Formula & Case & Functional & Remark & lg of the substrate-to-substrate uptake rate ratio, Ru(0001) divided by Si₃N₄, T = 150 °C & lg of the substrate-to-substrate uptake rate ratio, Ru(0001) divided by Si₃N₄, T = 250 °C & lg of the substrate-to-substrate uptake rate ratio, Ru(0001) divided by Si₃N₄, T = 350 °C \\
\hline
bare Ru(0001) versus amorphous Si₃N₄ with 4.3 NH₂ and 4.3 NH per nm² & initial uptake of bis(ethylcyclopentadienyl)ruthenium after the inhibitor diethyl disulfide (100 Pa; a full layer wherever it stays), precursor partial pressure 10 Pa & transition-state theory on rev-vdW-DF2//r2SCAN+rVV10 (no better than guessing on published processes) & this method missed its lab check on sticking probabilities; first steps on ideal surfaces, not a film's selectivity; one patch of a glass that a learned potential made; the slab has a lower form; this approach missed its lab check on selectivity; uptake on Ru(0001) is rough; uptake on Si3N4 is rough & 16.1 & 13.0 & 10.9 \\